DFT results

TaNbCo6Al4 (I4/mmm)
functional: HSE06 hybrid DFT
mean atomic volume: 12 Å^3/atom

Fr$_{3}$CsBr$_{4}$F$_{4}$ (Amm2, no. 38)
functional: PET-MAD-S 1.6 (machine-learned potential)
lowest ω$_{opt}$(Γ) (< 0 if imaginary): 25.23 cm-1

Y4Bi3Sb (Cmmm)
functional: GGA-PBEsol
D(E) averaged from about 0.2 eV below to about 0.2 eV above E$_{F}$: 0.147 states/eV per atom
Hill-averaged shear modulus G$_{H}$: 34.10 GPa
isotropic Young's modulus in the Voigt–Reuss–Hill (VRH) scheme: 86.25 GPa
Poisson's ratio ν$_{H}$ in the Hill approximation: 0.265
polycrystalline longitudinal sound velocity: 3.727 km s⁻¹
transverse elastic wave velocity in the polycrystal: 2.109 km s⁻¹

TaPd$_{2}$ (Immm, no. 71), ε$_{biax}$ = +3.6% in the (001) plane, all other strains zero
functional: optPBE-vdW
remark: without LO-TO splitting
highest Γ-point phonon frequency: 180 cm-1